Simulation summary

ZrMn4Al8 in I4/mmm, #139, under 6 GPa pressure by LAK -> theoretical energy band gap 0.0 eV